[DFT-r2SCAN] monoclinic YLuSi2O7 (space group C2/m, #12): crystallographic density Dx = 5.088 g/cm³, average nearest-neighbor distance ⟨dNN⟩ = 1.737 Å, unit-cell parameter a = 10.47 Å, cell length b = 8.912 Å, c = 6.830 Å, conventional unit-cell parameter β = 117.8 °
[DFT-PBEsol] rhombohedral Ti4CN3 (space group R-3m, #166): crystallographic density Dx = 5.391 g/cm³, average nearest-neighbor distance ⟨dNN⟩ = 2.108 Å, unit-cell parameter a = 2.989 Å, c = 29.32 Å, ⟨dNN⟩ (Ti site, 6-fold coordination) = 2.114 Å